{"formula": "Cs2CO3", "sg": "P21/c", "case": "neutral O vacancy (site 2 of 3), 24-atom cell", "xc": "PBEsol", "mean outward shift of the defect site's first shell of neighbours [Å]": -0.155, "largest shift of a host atom [Å]": 0.275}
{"formula": "Sr4SeTe3", "sg": "Cmmm", "xc": "AM05", "transverse speed of sound in a polycrystal [km/s]": 2.196, "elastic Debye temperature [K]": 221.5}
{"formula": "monoclinic HfS2Se2V", "sg": "Cm, No. 8", "case": "isolated sheet, 2 monolayers", "xc": "HSE06+D3(BJ)", "calculated band gap [eV]": 0.00}
{"formula": "TiIrRhIn", "sg": "I-4m2", "xc": "SCAN+rVV10", "density of states within about 0.4 eV of the Fermi level [states/eV per atom]": 0.294}
{"formula": "orthorhombic MoSeTe", "sg": "Pnnm, No. 58", "case": "isolated sheet, 2 monolayers", "xc": "r2SCAN", "electron affinity [eV]": 3.85}
{"formula": "beta-lithium ferrophosphate", "case": "substitutional Cu on the Fe site (CuFe), 1 in every 4 substituted", "xc": "r2SCAN", "lattice constant a [Å]": 5.584, "lattice constant b [Å]": 8.190, "lattice constant c [Å]": 6.108, "mean distance from the doped site to its 6 nearest neighbours [Å]": 2.172, "change in volume per atom [%]": -0.936}
{"formula": "monoclinic ordered Al0.5Ga0.5SbO4", "sg": "Cm, No. 8", "xc": "PBEsol", "volume [Å³/atom]": 12.2}
{"formula": "monoclinic BiCuO2(010)", "sg": "C2/m, No. 12", "case": "film thickness 5.4 Å", "xc": "r²SCAN+D3(BJ)", "ionization potential [eV]": 4.45}
{"formula": "trigonal N3Nb2Ta", "sg": "P-3m1, No. 164", "case": "neutral N-site vacancy (VN) (site 2 of 4), 48-atom supercell", "xc": "r2SCAN", "density of states within about 0.4 eV of the Fermi level [states/eV per atom]": 0.221}
{"formula": "CdI2-type silicon(IV) sulfide", "sg": "P-3m1, No. 164", "xc": "HSE06+D3", "electron effective mass [m_e]": 0.38}
{"formula": "tetragonal AlGa2Ni3(110)", "sg": "P4/mmm, No. 123", "case": "film thickness 8.1 Å", "xc": "r2SCAN", "mean distance to the nearest neighbour [Å]": 2.432, "distance between the film's outermost nuclei [Å]": 6.449, "shortest distance between two atoms [Å]": 2.379}
{"formula": "monoclinic As3GaIn5P3", "sg": "Cm, No. 8", "case": "neutral As-site vacancy (VAs) (site 2 of 3), 36-atom cell, chemical potentials of the pure elements", "xc": "SevenNet-l3i5 (machine-learned potential)", "formation energy [eV]": 2.27}
{"formula": "AgAsO3", "sg": "R-3", "case": "Cu substituting for Ag, 1 in 8", "xc": "HSE06", "calculated gap between filled and empty levels [eV]": 1.317}
{"formula": "BaCu2GaS4", "sg": "I-42m", "case": "(100) surface, 9.5 Å film", "xc": "PET-OMAD-S (machine-learned potential)", "remark": "doubtful: the cell's symmetry or starting geometry may have kept it from a lower structure", "surface energy [J/m2]": 0.38}
{"formula": "Cd7S6Se", "sg": "R3m", "case": "neutral H interstitial, 42-atom cell, from the pure elements", "xc": "r2SCAN", "formation energy [eV]": 1.93}
{"formula": "monoclinic CrNb2Sb5Ti8", "sg": "C2, No. 5", "case": "substitutional Sn on the Sb site (SnSb) (next to 2 Nb and 8 Ti), 1 in every 10 substituted", "xc": "r2SCAN", "lattice constant a [Å]": 11.75, "lattice constant b [Å]": 10.48, "lattice constant c [Å]": 5.303, "mean distance from the doped site to its 10 nearest neighbours [Å]": 2.916, "change in volume per atom [%]": 0.102}
{"formula": "BeHg2Te3", "sg": "Cmc21", "xc": "MACE-MPA-0 (machine-learned potential)", "bulk modulus [GPa]": 40}
{"formula": "Ga2Al3As5", "sg": "C2", "case": "neutral Al vacancy (site 2 of 2), 40-atom cell", "xc": "r2SCAN", "net spin moment of the cell [μB]": 3, "largest spin moment on one atom [μB]": 0.315}
{"formula": "Y4AsP2Se", "sg": "P2/m", "case": "Te substituting for Se, 1 in 4", "xc": "GAM", "density of states within about 0.4 eV of the Fermi level [states/eV per atom]": 0.238}
{"formula": "Ba4SiGeTe8", "sg": "Pm", "xc": "GAM", "formation energy [eV/atom]": -0.88}
{"formula": "ZnTa2O6", "sg": "P42/mnm", "case": "(001) surface, 18.3 Å film", "xc": "AM05", "electron affinity [eV]": 4.55}
{"formula": "tetragonal As2FeU", "sg": "P4/nmm, No. 129", "xc": "PBEsol", "remark": "doubtful", "magnetic moment [μB/atom]": 0.09}
{"formula": "Nb3WMo4", "sg": "P4/mmm", "case": "neutral Mo vacancy (14-fold site), 32-atom cell, from the pure elements", "xc": "optB88-vdW", "remark": "doubtful: it includes the strain energy of another functional's geometry", "formation energy [eV]": 3.34}
{"formula": "tetragonal AlAu2GaY", "sg": "P4/nmm, No. 129", "xc": "AM05", "density of states within about 0.4 eV of the Fermi level [states/eV per atom]": 0.449}